First-principles data

A Zn atom (neighbours O at 1.91, 1.94 and 1.95 Å; nearest metal Ga at 3.02 Å; 3.47 Å from the defect) at interstitial H (charge +1; as a hydroxyl; nearest metals Zn at 2.6 Å, Zn at 2.6 Å, In at 2.8 Å, In at 2.9 Å and Ga at 3.2 Å) in amorphous InGaZnO4 of low density (5.24 g/cm³) was studied in LAK ΔSCF on r2SCAN geometries (remark: not checked against measurements; a learned potential made the glass; without the cell's charged background, about 0.2 eV higher per unit of positive charge), where its XPS chemical shift ΔE_b of the Zn 2p level relative to its mean in the defect-free film equals 0.70 eV.